Computed values

PBEsol run on zinc-blende ZnSe, Ge atom occupying a Zn lattice site, neutral (remark: from a small supercell, whose images affect the defect strongly) finished: isotropic on-site force constant of Ge = 6.6 eV/Å²